First-principles data

When LiPuH2Cl8 [P-1] is calculated with r2SCAN+rVV10, the Pu 6d electron count per atom (filled states) is 2.5, the Pu 5f electron count per atom (filled states) is 4.8, the plutonium 5f band centre (filled states only, valence band top at zero) is -1.29 eV, the H 1s electron count per atom (filled states) is 0.4, the hydrogen 1s band centre (filled states only, valence band top at zero) is -4.84 eV and the Cl 3p electron count per atom (filled states) is 5.3.

We ran r²SCAN on Sr3Ga5 intermetallic [Cmcm, #63] and found that its reflectance at 450 nm is 62 %, its reflectance at 550 nm is 54 %, its reflectance at 633 nm is 54 % and its reflectance at 650 nm is 53 %.

We ran r²SCAN on Co3Ni3Rh2 intermetallic [Pmmn, #59] and found that its net spin moment is 1.26 μ_B/atom.

We ran r²SCAN on Y2Ni4RuGe3 [P-4m2] and found that its worst-axis ρ0λ is 31.1 ×10⁻¹⁶ Ω m² and its transport spin polarization Pt is 41 %.

When GdCuIn [P-62m] is calculated with r²SCAN, the plasma frequency is 3.14 eV, the rms band velocity at the Fermi level is 4.25 ×10⁵ m/s, the product of resistivity and mean free path is 22.9 ×10⁻¹⁶ Ω m², the ωp,min is 2.78 eV, the maximum Drude plasma frequency is 3.76 eV and the resistivity–mean free path product along the best axis is 15.5 ×10⁻¹⁶ Ω m².

We ran r²SCAN on the lead erbium copper sulfide PbErCuS3 [Cmcm, #63] and found that its hole effective mass along the a axis is 1.1 m₀, its mh* along b is 2.0 m₀ and its c-axis hole effective mass is 3.6 m₀.

When the palladium copper phosphide Pd2Cu2P [Ccc2, #37] is calculated with r²SCAN, the imaginary part of the interband dielectric function at 3 eV is 14 and the imaginary part of the interband dielectric function at 5 eV is 6.7.

We ran r²SCAN on YCu2GaAl intermetallic [P4/nmm, #129] and found that its color coordinate L* is 75, its CIELAB a* is 15, its CIELAB yellow-blue coordinate b* is 3 and its chroma in the CIE L*a*b* colour space is 16.

When the nickel iridium selenide NiIr2Se4 [Fd-3m, #227] is calculated with r²SCAN, the average volume of nickel atoms by Bader partitioning is 14.9 Å³, the average volume of iridium atoms by Bader partitioning is 17.0 Å³ and the average volume of selenium atoms by Bader partitioning is 21.0 Å³.

We ran r²SCAN on lithium thulium oxide (LiTmO2) [Pnma, #62] (remark: 4f levels left out) and found that its convex hull distance ΔE_hull is 0.0 meV atom⁻¹ and its density is 7.35 g/cm3.

When the potassium nickel technetium oxide KNiTc2O8 [C2/m, #12] is calculated with r2SCAN+U, the volume per atom is 16.0 Å3/atom.

We ran r²SCAN on Sc4ZrCo [C2/m] and found that its magnetic polarization J is 0.012 T and its spin polarization at the Fermi level is 38 %.

When Ni2RuPt intermetallic [P4/mmm, #123] is calculated with r²SCAN, the unscreened Drude plasma energy is 5.77 eV, the lowest unscreened intraband plasma energy over electric-field directions is 4.78 eV, the lowest plasmon energy is 23.58 eV, the plasmonic quality factor −ε1/ε2 at 633 nm is 0.96, the opaque-surface solar absorptance α_sol is 21 % and the visible transmittance T_vis at a film thickness of 10 nm is 14 %.

When GeAsSe [Pnna, #52] is calculated with r2SCAN+rVV10, the arsenic 4p band centre (filled states only, valence band top at zero) is -2.54 eV, the Se 4p electron count per atom (filled states) is 4.4 and the selenium 4p band centre (filled states only, valence band top at zero) is -2.25 eV.

We ran HSE06 on CsBe4(BO3)3 [Pnma, #62] and found that its computed VBM–CBM gap is 7.23 eV.

We ran HSE06 on NaCaBrCl2 [P2_1/m, #11] and found that its computed VBM–CBM gap is 5.84 eV.

When the cesium copper hafnium sulfide Cs2Cu2HfS4 [C2/m, #12] is calculated with r2SCAN shifted to the HSE06 gap, the RI (λ = 589 nm, ⊥ ab plane) is 2.44, the nb(589 nm) is 2.79 and the RI at 589 nm (along a) is 3.02.

When CuAsSe [Pbcn] is calculated with r²SCAN, the modulus of rigidity is 28.6 GPa, the modulus of elasticity is 75.3 GPa, the Poisson's ratio ν is 0.32, the density is 5.62 g/cm3, the bulk modulus B is 67.8 GPa and the universal anisotropic index is 0.34. In experiments on it, the density is 5.5 g/cm³ (single crystal, measured density).

We ran r²SCAN on Hf2FeB2 [P4/mbm] and found that its plasma frequency is 2.61 eV, its rms band velocity at the Fermi level is 3.11 ×10⁵ m/s, its product of resistivity and mean free path is 24.4 ×10⁻¹⁶ Ω m², its ωp,min is 1.92 eV, its maximum Drude plasma frequency is 3.63 eV and its resistivity–mean free path product along the best axis is 13.8 ×10⁻¹⁶ Ω m².

We ran r2SCAN+rVV10 on C13H11N3OS [P-1, #2] and found that its computed VBM–CBM gap is 2.98 eV.

When Sc3SBr7 [P3m1, #156] is calculated with r2SCAN+rVV10, the absolute value of the nuclear quadrupole coupling constant of sulfur is 0.391 MHz and the frequency of the uppermost S NQR line is 0.196 MHz.

We ran r²SCAN on ScMg3 intermetallic [P6_3/mmc, #194] and found that its avg. Bader charge (Sc) is 0.91 e.

We ran r²SCAN on VW5Mo6 intermetallic [Immm, #71] and found that its density of states at the Fermi energy including spin-orbit interaction is 0.43 per eV per atom.

We ran r²SCAN on the cobalt nickel phosphide Co3NiP2 [Pmc2_1, #26] and found that its Vzz at the Ni nucleus is -3.33 ×10²¹ V/m², its EFG asymmetry (Ni) is 0.54, its absolute value of the nuclear quadrupole coupling constant of nickel is 13.0 MHz and its frequency of the uppermost Ni NQR line is 6.83 MHz.

When the scandium titanium oxide Sc3TiO6 [P-1, #2] is calculated with r2SCAN+U, the elastic constant C45 is -4.9 GPa, the elastic constant C46 is -8.8 GPa and the elastic constant C56 is -8.8 GPa.

We ran r²SCAN on PbPdF5 [C2/c] and found that its formation energy is -1.95 eV per atom.

When Hf2Pt2Cu2InAl [P-4m2, #115] is calculated with r²SCAN, the absorption cross section per unit volume of a small sphere in water from 400 to 700 nm is 14 μm²/μm³ and the absorption cross section per unit volume of a small sphere in water from 700 to 1350 nm is 3.3 μm²/μm³.

When Al2SeO6 [Pnnm, #58] is calculated with r²SCAN, the avg. Bader charge (Al) is 2.60 e, the avg. Bader charge (Se) is 2.98 e and the avg. Bader charge (O) is -1.36 e.

We ran r²SCAN on the strontium ruthenium oxide SrRuO4 [I4_1/a, #88] and found that its pressure derivative of the band gap is -5.5 meV/GPa, its computed band-gap deformation potential dE_g/d ln V is 0.40 eV, its computed dE_g^dir/d ln V is 0.19 eV, its log-log slope of magnetic moment versus volume is 0.08 and its bulk modulus B is 72.7 GPa.

We ran r²SCAN on Sc3Fe4Ge2Si2 [Immm, #71] and found that its NN Fe–Si separation is 2.39 Å, its NN Fe–Ge separation is 2.45 Å, its NN Sc–Si separation is 2.77 Å and its NN Sc–Ge separation is 2.82 Å.

When Zr2FePtBi2 [I-42d] is calculated with r²SCAN, the electron effective mass is 0.43 m₀.

When C4H4ClN3 [P2_1/c, #14] is calculated with r2SCAN + SOC, the energy separation of the spin-split valence bands is 0.00 meV, the linear-in-k valence-band spin-splitting parameter is 0.00 eV Å, the conduction band spin-splitting energy is 0.00 meV and the conduction-band spin-splitting coefficient α is 0.00 eV Å.